(100) HfF4 surface, ligand transfer F* + SiCl2(CH3)2 → Cl* + SiFCl(CH3)2, which hands Cl to a top Hf atom (originally bonded to 6 F), lateral cell area of 1.52 nm² / r2SCAN+rVV10 / bond length of the newly formed Cl–Hf bond in the product state: 2.30 Å